First-principles data

film of TiSi2 (010) [Fddd] on wurtzite-derived Zn2PN3 (100) by r2SCAN+rVV10 (remark: this method failed a lab check: work of separation) => work of separation 1.87 J/m²